Crystal	Functional	Shortest bond from adsorbate C to surface Ir [Å]	Longest C-C bond length within the adsorbate [Å]
CpH adsorbed on Ir(211)	rev-vdW-DF2	2.17	1.52